Simulation summary

| formula | symmetry | method | density of states within about 0.2 eV of the Fermi level [states/eV per atom] |
|---|---|---|---|
| rhombohedral LiNi<sub>4</sub>Sb<sub>2</sub> | R-3m, #166 | DFT-PBEsol | 0.778 |